Calculated properties

triclinic GdSc₁₅O₂₄ in P1, #1 / r2SCAN / G-modulus: 78 GPa / elastic modulus (E): 203 GPa
ScZrTi2N4 in R-3m / r2SCAN / G-modulus: 178 GPa / elastic modulus (E): 435 GPa
tetragonal Ba₃TiO₄(O₂) in I4/mcm, #140 / r2SCAN / G-modulus: 36 GPa / elastic modulus (E): 92 GPa
monoclinic Mn₄GeSi in P2/m, #10 / r2SCAN / G-modulus: 53 GPa / elastic modulus (E): 132 GPa